Simulation summary

Calculations on the gas-phase reaction Ga(dmap) + H2O → Ga(OH) + Hdmap (dmap: 1-dimethylamino-2-propoxo) with transition-state theory on ωB97M-V//PBE0-D3(BJ) (remark: not checked against measurements; the saddle lies below the separated products; the reactants first form a complex; the barrier from the reactants' complex may be much higher) yield a log10 of the rate per molecule in s⁻¹ at a co-reactant partial pressure of 100 Pa and 200 °C of 3.2, a log10 of the rate per molecule in s⁻¹ at a co-reactant partial pressure of 100 Pa and 300 °C of 3.0 and a log10 of the rate per molecule in s⁻¹ at a co-reactant partial pressure of 100 Pa and 400 °C of 2.9.

Calculations on nitrogen substituting for oxygen in amorphous indium zinc oxide with In:Zn = 1:3 (O site, d(O–Zn) = 1.95, 1.99, 2.04 Å and d(O–In) = 2.08 Å in the defect-free cell) with DD-PBE0 (remark: a learned potential made the glass; not checked against measurements, and a related check on crystals missed; one site in one model; may include the glass's own relaxation) yield a (+1/-1) CTL below the CBM of 0.83 eV and a (+1/-1) CTL above the VBM of 1.96 eV.

Calculations on substitutional Cu solute on the Ru site at the core of a basal-slip ⟨a⟩ edge dislocation in Ru (space group P6₃/mmc, #194) (b = 1/3⟨11-20⟩, line direction ⟨1-100⟩, slip plane (0001), one defect per 9.3 Å of dislocation line) with PBEsol (remark: the same calculation in r2SCAN missed its lab check in other metals) yield a segregation energy to the dislocation, sign chosen so that positive means attraction of 0.91 eV.

Calculations on an O atom (neighbours In at 2.10 Å (which has 5 O), In at 2.13 Å (5 O), In at 2.18 Å (6 O); 2.51 Å from the defect) at interstitial H (charge -1; as H on metal; nearest metals Zn at 1.7 Å, Zn at 1.7 Å, Ga at 2.2 Å, In at 2.8 Å and In at 3.0 Å) in amorphous InGaZnO₄ (a-InGaZnO₄) with HSE06 on r²SCAN geometries (remark: such values missed their lab check; a learned potential made the glass; usually not the lowest form at this charge; the sign means little, as η is near 1) yield a C_Q(¹⁷O) of -5.86 MHz and an asymmetry ηQ of the quadrupole coupling tensor of 0.96.

Calculations on an S atom (bonded to 2 C, and to Cu of the surface) of intact adsorbed thiophene on clean Cu(111) surface (surface coverage 1.14 nm⁻²) with r²SCAN ΔSCF on r²SCAN+rVV10 geometries (remark: its lab check passed, but had no case like this) yield an EB(S 2p3/2) (EF = 0, calibrated to one experimental line) of 164.25 eV.

Calculations on the appearance of F⁺ from gaseous SiFBr₂ under electron impact (co-products: SiBr₂ + 2 e⁻) with r²SCAN-D4//ωB97X-D3(BJ) (remark: not checked against measurements) yield a thermochemical threshold at 0 K of 22.40 eV.

With HSE06 on r²SCAN geometries, we obtain for a Zn atom (bonded to 5 O; to 4 O without the defect; 2.64 Å from the defect) at interstitial H (charge -1; as a hydroxyl; nearest metals In at 2.5 Å, Zn at 2.6 Å, In at 2.7 Å, In at 2.7 Å and In at 3.0 Å) in amorphous mixed oxide of indium, gallium and zinc in the atomic proportions 4:1:1 (remark: such values missed their lab check; a learned potential made the glass; it may ionize in a larger cell; metals trap two of the electrons, and in HSE06 such forms are almost never as stable as charge +1) a ⁶⁷Zn NQCC (C_Q) of -24.6 MHz.

With r²SCAN molecular dynamics, we obtain for the recoil ejection of F from the surface of (111)-oriented Si slab terminated with one Cl per top atom and then given 5.2 F-for-Cl substitutions per nm² (F atom 0.45 Å below the topmost atom, with 1 F-Si bond to the surface, 6.719 eV recoil along the outward surface normal, 1.15 nm² cell, 0 K, single trajectory) a restoring force on the fluorine atom at t = 6.86 fs of 4.20 eV/Å, a restoring force on the fluorine atom at t = 15.32 fs of 3.08 eV/Å, a restoring force on the fluorine atom at t = 24.36 fs of 2.26 eV/Å, a restoring force on the fluorine atom at t = 38.51 fs of 1.01 eV/Å and a restoring force on the fluorine atom at t = 56.6 fs of 0.40 eV/Å.

Calculations on adsorbed atomic O on bare TiN(100) (coverage 0.86 per nm²) with r²SCAN on r²SCAN+rVV10 geometries (remark: a bond of the surface opens) yield a work function of the adsorbate-covered surface of 3.60 eV.

With HSE06-D3(BJ)//r²SCAN+rVV10, we obtain for the reaction Ge-H* + SiHCl3 → Ge-SiHCl2* + HCl on Si0.5Ge0.5(100)-(2×1), with one H on each dimer atom (1.22 nm² cell) (remark: r2SCAN+rVV10 missed its lab check on barriers; one random arrangement of the alloy; other bonds change too) an activation energy Ea referenced to the adsorbed state of 1.76 eV and a transition-state level, with the zero of energy at the separated reactants of 1.27 eV.

Calculations on CHNH adsorbed on Ru/Si-terminated CsCl-type RuSi(110) with r²SCAN+rVV10//rev-vdW-DF2 (remark: the same calculation in rev-vdW-DF2 missed its lab check) yield a ΔE_form with CH₄, NH₃ and H₂ gases as the energy reference of 1.83 eV.

Calculations on one N atom replacing one O atom in amorphous In-Ga-Zn oxide (In:Ga:Zn atomic ratio 3:1:2) (host O site with Ga/Zn/In/In neighbours originally at 1.88/1.98/2.11/2.27 Å, EF at CB minimum, w.r.t. ½N₂ and ½O₂) with HISS (remark: a learned potential made the glass; not checked against measurements, and a related check on crystals missed; one site in one model; may include the glass's own relaxation) yield a formation energy of the defect in the +1 charge state of 5.73 eV and a formation energy of the defect in the -1 charge state of 3.20 eV.

Calculations on a vacuum-separated Hf₀.₅Zr₀.₅O₂ (001) slab containing 6 cation planes and constructed from the nonpolar orthorhombic structure (space group Pbcn) (hkl relative to a 5.0 Å × 5.7 Å × 5.2 Å cell, alternating Hf and Zr cation planes, each surface covered with 1 H₂O per 28 Å² cell) with HSE06 on r²SCAN+rVV10 geometries (remark: not checked against measurements; sensitive to the arrangement of H) yield an absolute vacuum-level difference between the two surfaces of 0.01 eV and a ΔIP vs. bare film (bulk VBM reference, mean of both surfaces) of -0.85 eV.

With r²SCAN+rVV10, we obtain for GeH₄ on the hydroxylated (-111) facet of monoclinic-phase HfO₂ bearing both terminal (2.3 nm⁻²) and bridging (2.3 nm⁻²) OH (adsorbed without dissociation, 0.76/nm²) a net charge of the adsorbed species by Bader partitioning of 0.03 e and a change in vacuum level on adsorption of -0.18 eV.

With r²SCAN+rVV10, we obtain for a freestanding (111)-oriented ZrO₂ thin film 5 cation layers thick, cut from the ferroelectric orthorhombic Pca2_1 phase (spontaneous polarization along c, positive termination gains 1 Cl⁻ and negative termination gains 1 H⁺, both per 46 Å²) (remark: not checked against measurements) a mean M–(μ_2-O) bond distance on the face with negative bound charge of 2.01 Å, a mean Bader charge on O atoms coordinated to 2 cations on the negatively poled surface of -1.28 e, a mean M–(μ_3-O) bond distance on the face with negative bound charge of 2.16 Å, a mean Bader charge on O atoms coordinated to 3 cations on the negatively poled surface of -1.34 e, a mean M–(μ_4-O) bond distance on the face with negative bound charge of 2.19 Å and a mean Bader charge on O atoms coordinated to 4 cations on the negatively poled surface of -1.34 e.

With r²SCAN+rVV10, we obtain for the reaction [C4H12NSi]* + Mo(PhEt)2 → [C4H12NSi]Mo(PhEt)* + PhEt (Mo(PhEt)2 = bis(ethylbenzene)molybdenum) at a full inhibitor layer of bis(dimethylamino)dimethylsilane (bound by SiMe2(NMe2)2 + H* → SiC4H12N* + C2H7N; 1.8 per nm²), less one molecule per cell, on amorphous Al2O3 with 7.2 OH per nm² (1.11 nm² cell) (remark: not checked against measurements; crowded by its periodic images; from a constrained structure, not a true saddle; one patch of a glass that a learned potential made; the slab has a lower form) an activation energy Ea referenced to the adsorbed state of 3.12 eV.

With PBE0-D3(BJ)//ωB97X-D3(BJ), we obtain for the gas-phase ion-pair formation e⁻ + MoCl3(PMe3) → MoCl2(PMe3)⁺ + Cl⁻ + e⁻ (remark: not checked against measurements; a ground state's spin is unsure) a thermochemical threshold at 0 K of 6.88 eV.

With transition-state theory with Eckart tunneling on PW6B95-D3(BJ)//ωB97X-D3(BJ), we obtain for the gas-phase reaction CH3CH2OH + Si(CH3)(OSiH3)3 → CH4 + Si(OSiH3)3(OCH2CH3) (second reactant: a molecular model of a methyl; surface modeled: a low-k organosilicate) (remark: not checked against measurements) a log10(k∞/cm³ molecule⁻¹ s⁻¹) at 100 °C of -38.8, a log10(k∞/cm³ molecule⁻¹ s⁻¹) at 200 °C of -34.0, a log10(k∞/cm³ molecule⁻¹ s⁻¹) at 300 °C of -30.9 and a log10(k∞/cm³ molecule⁻¹ s⁻¹) at 400 °C of -28.6.

With transition-state theory on HSE06-D3(BJ)//r²SCAN+rVV10, we obtain for the etch step (*O)2(*S)SiF + H2O(g) → (*O)2SiF(OH) + *SH (H2O breaking the Si-S back bond; S in place of one of the site's O neighbours) on α-cristobalite SiO₂(101) surface with 4.9 single silanols/nm² (1.63 nm² supercell) (remark: r2SCAN+rVV10 missed its lab check on barriers) a base-10 logarithm of the reaction rate in s⁻¹ per unoccupied site, starting from the gaseous reactant at 1 Torr and 25 °C of -16.5, a base-10 logarithm of the reaction rate in s⁻¹ per unoccupied site, starting from the gaseous reactant at 1 Torr and 250 °C of -8.6, a base-10 logarithm of the reaction rate in s⁻¹ per unoccupied site, starting from the gaseous reactant at 1 Torr and 600 °C of -4.3, a log10(k/s⁻¹) for barrier crossing from the adsorbed state at 25 °C of -14.8, a log10(k/s⁻¹) for barrier crossing from the adsorbed state at 250 °C of -3.2 and a log10(k/s⁻¹) for barrier crossing from the adsorbed state at 600 °C of 2.9.

Calculations on 2L α-In₂Se₃ (tetrahedral sides inward, AcBbA/BcCaB → AcBbA/CaAbC sliding) (biaxial strain of -4%, stacking sequence read from the bottom up, capital letters denote anions) with LDA (remark: not checked against measurements; a layer's own planes slip at some shifts, so it may keep its form only by symmetry) yield a shear DW energy (FK model) of 0.611 eV/nm, a line energy of a tensile domain wall in the Frenkel-Kontorova model of 1.189 eV/nm and a domain wall (DW) width (tensile type, Frenkel-Kontorova estimate) of 7.37 nm.

Calculations on a Ga atom (bonded to 5 O; 3.02 Å from the defect) at interstitial H (charge +1; as a hydroxyl; nearest metals In at 2.5 Å, Ga at 2.7 Å, In at 2.7 Å, In at 2.9 Å and Ga at 2.9 Å) in amorphous mixed oxide of indium, gallium and zinc in the atomic proportions 2:1:2 with HSE06 on r²SCAN geometries (remark: such values missed their lab check; a learned potential made the glass) yield a ⁷¹Ga C_Q of -16.7 MHz.

Calculations on SiH3(NEt2) adsorbed on bare CoSi2(111), ending in a Si-Co-Si trilayer (coverage 0.91 per nm², reacted: split into SiC4H12N (on Co and Si) and H (on Co and Si), 1 Si-H bond opened) with rev-vdW-DF2 (remark: not checked against measurements; other products may be lower) yield an E_ads for reactive adsorption from the gas phase (negative if exothermic) of -2.35 eV.

Calculations on GaN (space group P63mc) (wurtzite structure, in biaxial tension in (0001), equal strains in the plane, free along its normal) with PBEsol yield an average in-plane true stress at 0.8% biaxial strain of 3.33 GPa, an average in-plane true stress at 2% biaxial strain of 7.89 GPa, an average in-plane true stress at 4% biaxial strain of 14.6 GPa, an average in-plane true stress at 6% biaxial strain of 20.0 GPa, an average in-plane true stress at 8% biaxial strain of 24.2 GPa and an average in-plane true stress at 10% biaxial strain of 27.5 GPa.

Calculations on an O atom (bonded to 2 In, 1 Ga and 1 Zn; 2.80 Å from the defect) at an O vacancy (charge 0; the missing O was bonded to 2 In, 1 Ga and 1 Zn; nearest metals Zn at 1.8 Å, In at 1.8 Å, Ga at 2.3 Å, In at 2.6 Å and Zn at 3.3 Å) in amorphous mixed oxide of indium, gallium and zinc in the atomic proportions 1:3:6 with r2SCAN (remark: such values missed their lab check; a learned potential made the glass; it may ionize in a larger cell; the sign means little, as η is near 1) yield a C_Q(¹⁷O) of 1.86 MHz and an asymmetry ηQ of the quadrupole coupling tensor of 0.93.